formula, case, functional, remark, result
the reaction cyclo[CCHCHCHCH]* → CHCHCHCCH* on Co/Si-terminated CoSi2(110), -, harmonic transition-state theory on RPBE//rev-vdW-DF2, the saddle is mainly another motion than the bond's breaking, log10 of the forward rate constant in s⁻¹ (200 °C) 0.1; log10 of the forward rate constant in s⁻¹ (300 °C) 2.3; log10 of the forward rate constant in s⁻¹ (400 °C) 3.9; log10 of the backward rate constant in s⁻¹ (300 °C) 0.2
"NiSi(010) surface step SiHN(CH3)2(ad) → SiN(CH3)2(ad) + H(ad) (Ni/Si-terminated, cell edges b < a < c)", -, harmonic transition-state theory on RPBE//rev-vdW-DF2, -, "log10 of the forward rate constant in s⁻¹ (200 °C) 11.7; log10 of the forward rate constant in s⁻¹ (300 °C) 12.3; log10 of the forward rate constant in s⁻¹ (400 °C) 12.7; log10 of the backward rate constant in s⁻¹ (300 °C, per site at unit coverages) 12.3"
reaction Mo((CH3)3CN)2Cl2* → Mo((CH3)3CN)2Cl* + Cl* on Mo(110) precovered with 6.8 Cl per nm², lateral cell area: 1.75 nm², harmonic transition-state theory on optB88-vdW//rev-vdW-DF2, "the same calculation in rev-vdW-DF2 missed its lab check on clean surfaces' barriers; a ligand has nearly left the adsorbed molecule; an earlier saddle may be higher; may be too fast, as any rise to the separated fragments isn't counted", log10 of the forward rate constant in s⁻¹ (200 °C) 9.9; log10 of the forward rate constant in s⁻¹ (300 °C) 10.4; log10 of the forward rate constant in s⁻¹ (400 °C) 10.8
CH3CCHCCH2* → CH3CCHCCH* + H* on the Al-terminated NiAl(100) surface, -, harmonic transition-state theory on optB88-vdW//rev-vdW-DF2, the same calculation in rev-vdW-DF2 missed its lab check on barriers, "log10 of the forward rate constant in s⁻¹ (200 °C) 4.0; log10 of the forward rate constant in s⁻¹ (300 °C) 5.7; log10 of the forward rate constant in s⁻¹ (400 °C) 6.9; log10 of the backward rate constant in s⁻¹ (300 °C, per site at unit coverages) 4.4"
the reaction AlCl* + H* → Al* + HCl* on Al-terminated D023-ZrAl3(110), -, harmonic transition-state theory on optB88-vdW//rev-vdW-DF2, "the same calculation in rev-vdW-DF2 missed its lab check on barriers; only an estimate, as no saddle converged", "log10 of the forward rate constant in s⁻¹ (200 °C, per site at unit coverages) -6.1; log10 of the forward rate constant in s⁻¹ (300 °C, per site at unit coverages) -2.6; log10 of the forward rate constant in s⁻¹ (400 °C, per site at unit coverages) -0.2; log10 of the backward rate constant in s⁻¹ (300 °C, per site at unit coverages) 9.8"
reaction Ir(MeCp)(cod)* + O* → Ir(cod)* + cyclo[C(CH3)(O)CHCHCHCH]* on Ir(111) precovered with 7.4 O per nm², "1.61 nm² cell, cod: 1,5-cyclooctadiene", harmonic transition-state theory on r2SCAN+rVV10//rev-vdW-DF2, "the same calculation in rev-vdW-DF2 missed its lab check on clean surfaces' barriers; includes a transfer of charge that depends on the cell, and is probably overstated; the barrier may be too high, as the path starts above the reactants' lowest state; the path may rise further; only an estimate, as no saddle converged; may be too fast, as any rise to the separated fragments isn't counted", "log10 of the forward rate constant in s⁻¹ (200 °C, per site at unit coverages) -16.4; log10 of the forward rate constant in s⁻¹ (300 °C, per site at unit coverages) -11.3; log10 of the forward rate constant in s⁻¹ (400 °C, per site at unit coverages) -7.6"
Ru(CHD)(CO)* → Ru(CO)* + CHD* step on Ru(10-11), "chd: 1,3-cyclohexadiene", harmonic transition-state theory on rev-vdW-DF2, "this method missed its lab check on barriers; an adsorbate's ring lies on the surface, and has nearly left its metal; close to its periodic image, so may depend on the cell's size; the barrier may be too low, as DFT didn't follow the whole path; DFT didn't follow the whole path", log10 of the forward rate constant in s⁻¹ (200 °C) -1.1; log10 of the forward rate constant in s⁻¹ (300 °C) 1.3; log10 of the forward rate constant in s⁻¹ (400 °C) 3.1
reaction Al(N(CH3)2)3* → Al(N(CH3)2)2* + N(CH3)2* on Al-terminated RuAl(100) precovered with 22.3 Ru per nm², lateral cell area: 1.61 nm², harmonic transition-state theory on r2SCAN+rVV10//rev-vdW-DF2, "the same calculation in rev-vdW-DF2 missed its lab check on clean surfaces' barriers; the program warned about an electronic state; the search may have missed a lower arrangement of the layer; may be too fast, as any rise to the separated fragments isn't counted", log10 of the forward rate constant in s⁻¹ (200 °C) 5.5; log10 of the forward rate constant in s⁻¹ (300 °C) 6.8; log10 of the forward rate constant in s⁻¹ (400 °C) 7.7; log10 of the reaction probability per collision from the gas (300 °C) 0.0
the reaction PtF6* + H* → PtF5* + HF* on Si-terminated PtSi(011) (axes b < a < c) precovered with 2.5 H per nm², 1.58 nm² cell, harmonic transition-state theory on RPBE//rev-vdW-DF2, "it may split as it lands; a lower path, on which other bonds change too, may exist; the path may rise further; only an estimate, as no saddle converged; may be too fast, as any rise to the separated fragments isn't counted; further bonds break past the saddle", "log10 of the forward rate constant in s⁻¹ (200 °C, per site at unit coverages) 1.8; log10 of the forward rate constant in s⁻¹ (300 °C, per site at unit coverages) 3.8; log10 of the forward rate constant in s⁻¹ (400 °C, per site at unit coverages) 5.2"
the reaction CCHCHCHC* → CCHCCHC* + H* on Si-terminated TiSi(210) (axes b < c < a), -, harmonic transition-state theory on RPBE//rev-vdW-DF2, -, "log10 of the forward rate constant in s⁻¹ (200 °C) 1.7; log10 of the forward rate constant in s⁻¹ (300 °C) 3.7; log10 of the forward rate constant in s⁻¹ (400 °C) 5.1; log10 of the backward rate constant in s⁻¹ (300 °C, per site at unit coverages) 6.9"
the reaction AlH(CH3)2* → AlH(CH3)* + CH3* on Al/Sc-terminated Al3Sc(111) precovered with 8.6 Br per nm², 1.16 nm² cell, harmonic transition-state theory on RPBE//rev-vdW-DF2, "no saddle, and the path may rise further; the reactant is unbound in this method, so this means little", log10 of the forward rate constant in s⁻¹ (200 °C) -0.8; log10 of the forward rate constant in s⁻¹ (300 °C) 2.0; log10 of the forward rate constant in s⁻¹ (400 °C) 3.5
dissociation of adsorbed CH3OH into CH2OH* and H* on Rh(211) bearing 1.7 hexafluoroacetylacetonate per nm², "1.78 nm² cell, hfac: hexafluoroacetylacetonate", harmonic transition-state theory on RPBE//rev-vdW-DF2, "the layer has a lower arrangement that the search missed; the layer rearranges into a higher form than its reference, and a lower one may exist; the search may have missed a lower arrangement of the layer", "log10 of the forward rate constant in s⁻¹ (200 °C) 0.0; log10 of the forward rate constant in s⁻¹ (300 °C) 2.0; log10 of the forward rate constant in s⁻¹ (400 °C) 3.5; log10 of the backward rate constant in s⁻¹ (300 °C, per site at unit coverages) 1.5"
the reaction Ni(CO)4* → Ni(CO)3* + CO* on Ni-terminated δ-Ni2Si(100) (axes b < a < c) precovered with 7.6 H per nm², 1.05 nm² cell, harmonic transition-state theory on RPBE//rev-vdW-DF2, "the layer rearranges into a higher form than its reference, and a lower one may exist; an adsorbed state may be short-lived; it may split as it lands; the barrier may be too high, as the path starts above the reactants' lowest state; may be too fast, as any rise to the separated fragments isn't counted", log10 of the forward rate constant in s⁻¹ (200 °C) 6.4; log10 of the forward rate constant in s⁻¹ (300 °C) 7.4; log10 of the forward rate constant in s⁻¹ (400 °C) 8.1
reaction Al(CH3CH(CH2)CH3)3Cl* + Ni(tmeda)Cl* → Ni(CH3CH(CH2)CH3)(tmeda)Cl* + Al(CH3CH(CH2)CH3)2Cl* on Al-terminated Ni2Al3(10-11), tmeda: tetramethylethylenediamine, harmonic transition-state theory on optB88-vdW//rev-vdW-DF2, "the same calculation in rev-vdW-DF2 missed its lab check on barriers; only an estimate, as no saddle converged; further bonds break past the saddle", "log10 of the forward rate constant in s⁻¹ (200 °C, per site at unit coverages) -13.9; log10 of the forward rate constant in s⁻¹ (300 °C, per site at unit coverages) -8.9; log10 of the forward rate constant in s⁻¹ (400 °C, per site at unit coverages) -5.8; log10 of the backward rate constant in s⁻¹ (300 °C, per site at unit coverages) 13.1"
the reaction Cu(dmap)2* → Cu(CH3N(CH3)CH2C(CH3)O)(dmap)* + H* on Al/Cu-terminated η2-CuAl(001) (axes b < c < a), dmap: 1-dimethylamino-2-propoxide, harmonic transition-state theory on rev-vdW-DF2, this method missed its lab check on barriers; it probably has a faster way to split, "log10 of the forward rate constant in s⁻¹ (200 °C) -3.3; log10 of the forward rate constant in s⁻¹ (300 °C) -0.2; log10 of the forward rate constant in s⁻¹ (400 °C) 2.0; log10 of the backward rate constant in s⁻¹ (300 °C, per site at unit coverages) 4.4; log10 of the reaction probability per collision from the gas (300 °C) 0.0"
the reaction vtms* → Si(CH3)3* + CH2CH* on Al/Cu-terminated θ-CuAl2(101), "vtms: vinyltrimethylsilane, SiC5H12", harmonic transition-state theory on rev-vdW-DF2, this method missed its lab check on barriers; the surface itself rearranges, "log10 of the forward rate constant in s⁻¹ (200 °C) -0.6; log10 of the forward rate constant in s⁻¹ (300 °C) 1.6; log10 of the forward rate constant in s⁻¹ (400 °C) 3.2; log10 of the backward rate constant in s⁻¹ (300 °C, per site at unit coverages) 1.8; log10 of the reaction probability per collision from the gas (300 °C) -8.8"
surface reaction SiH2I2_ad → SiH2I_ad + I_ad on Si-terminated Mo3Si(110) in the presence of 8.9 coadsorbed Cl per nm², lateral cell area: 1.35 nm², harmonic transition-state theory on optB88-vdW//rev-vdW-DF2, "the same calculation in rev-vdW-DF2 missed its lab check on clean surfaces' barriers; it may split as it lands; the layer rearranges into a higher form than its reference, and a lower one may exist", log10 of the forward rate constant in s⁻¹ (200 °C) -22.3; log10 of the forward rate constant in s⁻¹ (300 °C) -16.3; log10 of the forward rate constant in s⁻¹ (400 °C) -12.1
the reaction cyclo[C(CH3)(SiI2)CHCHCHCH]* → cyclo[C(CH3)(SiI)CHCHCHCH]* + I* on Sc/Si-terminated ScSi(010) (axes c < a < b), -, harmonic transition-state theory on RPBE//rev-vdW-DF2, a pose with a barely broken bond is lower; further bonds break past the saddle, log10 of the forward rate constant in s⁻¹ (200 °C) 9.9; log10 of the forward rate constant in s⁻¹ (300 °C) 10.3; log10 of the forward rate constant in s⁻¹ (400 °C) 10.6
the reaction CH3CHCHC* → CH2CHCHC* + H* on Si-terminated HfSi(210) (axes b < c < a), -, harmonic transition-state theory on optB88-vdW//rev-vdW-DF2, the same calculation in rev-vdW-DF2 missed its lab check on barriers, "log10 of the forward rate constant in s⁻¹ (200 °C) 3.8; log10 of the forward rate constant in s⁻¹ (300 °C) 5.3; log10 of the forward rate constant in s⁻¹ (400 °C) 6.3; log10 of the backward rate constant in s⁻¹ (300 °C, per site at unit coverages) 7.7"
bond scission of adsorbed CHC(O)CHC(O)O that gives CC(O)CHC(O)O* and H* on platinum (111), -, harmonic transition-state theory on RPBE//rev-vdW-DF2, -, "log10 of the forward rate constant in s⁻¹ (200 °C) 4.3; log10 of the forward rate constant in s⁻¹ (300 °C) 5.8; log10 of the forward rate constant in s⁻¹ (400 °C) 6.9; log10 of the backward rate constant in s⁻¹ (300 °C, per site at unit coverages) 5.3"
HI* to H* + I* step over Si-terminated tetragonal MoSi2(112) pre-covered by I at 6.5 per nm², lateral cell area: 1.24 nm², harmonic transition-state theory on optB88-vdW//rev-vdW-DF2, the same calculation in rev-vdW-DF2 missed its lab check on clean surfaces' barriers; the surface itself rearranges; the layer has a lower arrangement that the search missed, log10 of the forward rate constant in s⁻¹ (200 °C) 8.7; log10 of the forward rate constant in s⁻¹ (300 °C) 9.3; log10 of the forward rate constant in s⁻¹ (400 °C) 9.8
"SiHCl3(ads) → SiHCl2(ads) + Cl(ads) on C54 TiSi2(111) (Si termination, CH3CH(CH3)O precoverage 4.4 nm⁻²)", lateral cell area: 1.36 nm², harmonic transition-state theory on RPBE//rev-vdW-DF2, "the surface itself rearranges; the layer rearranges into a lower form than its reference; the layer has a lower arrangement that the search missed; counts from the reactant's rearranged layer; the search may have missed a lower arrangement of the layer; the barrier may be too low, as DFT didn't follow the whole path; a lower path may have been missed; the reactant is unbound in this method, so this means little", log10 of the forward rate constant in s⁻¹ (200 °C) -14.6; log10 of the forward rate constant in s⁻¹ (300 °C) -9.8; log10 of the forward rate constant in s⁻¹ (400 °C) -6.4
dissociation of adsorbed Al(acac)(CH3)2 into adsorbed Al(acac)(CH3) and CH3 on Ni(111), acac: acetylacetonate, harmonic transition-state theory on r2SCAN+rVV10//rev-vdW-DF2, the same calculation in rev-vdW-DF2 missed its lab check on barriers; a pose with a barely broken bond is lower; DFT didn't follow the whole path, log10 of the forward rate constant in s⁻¹ (200 °C) 9.8; log10 of the forward rate constant in s⁻¹ (300 °C) 10.2; log10 of the forward rate constant in s⁻¹ (400 °C) 10.5
TiBr4* → TiBr3* + Br* step on Al-terminated Al3Ti(110) at a CH3CH(CH2)CH3 precoverage of 3.6 nm⁻², lateral cell area: 1.4 nm², harmonic transition-state theory on optB88-vdW//rev-vdW-DF2, "the same calculation in rev-vdW-DF2 missed its lab check on clean surfaces' barriers; the program warned about an electronic state; an adsorbed state may be short-lived; the layer rearranges into a higher form than its reference, and a lower one may exist; may be too fast, as any rise to the separated fragments isn't counted", log10 of the forward rate constant in s⁻¹ (200 °C) -2.2; log10 of the forward rate constant in s⁻¹ (300 °C) 0.2; log10 of the forward rate constant in s⁻¹ (400 °C) 1.9